Crystal, Case, Theory, Remark, Mixing energy relative to isostructural Al2PBr and Ga2PBr sheets [meV atom⁻¹]
Al3GaP2Br2, sheet, rev-vdW-DF2, doubtful: it includes the strain energy of another functional's geometry, -17.21